Computed values

Within r2SCAN+rVV10, the reaction P-O + HF → P-F + H-O of one molecule with one P-O bond in Si28B6P4O75 glass (a borophosphosilicate with Si, B and P in the atomic proportions 14:3:2) (after reaction at one typical site with bond length 1.56 Å, attacked P bound to 4 O, leaving O bound to 1 P and 1 Si with a bond angle of 134°) (remark: the glass is a bond-switching model) is found to have a distance between the attacked P and the leaving O of 2.59 Å, a distance between the attacked P and the F of the molecule of 1.54 Å, an internuclear distance r from the transferred H to the F of the attacking molecule of 2.66 Å and a distance d(O–H) between the leaving and transferred atoms of 0.98 Å.
Within r2SCAN+rVV10, the reaction P-O + NH3 → P-NH2 + H-O of one molecule with one P-O bond in phosphosilicate glass with one P to eight Si (modelled as Si32P4O74) (at one 1.57 Å bond picked as typical, with the attacked P bonded to 4 O, and the leaving O to 1 P and 1 Si at an angle of 134° to the bond, in the product) (remark: the glass is a bond-switching model; other bonds change too) is found to have a distance between the attacked P and the leaving O of 2.75 Å, a distance between the attacked P and the N of the molecule of 1.60 Å, an internuclear distance r from the transferred H to the N of the attacking molecule of 3.52 Å and a distance d(O–H) between the leaving and transferred atoms of 0.97 Å.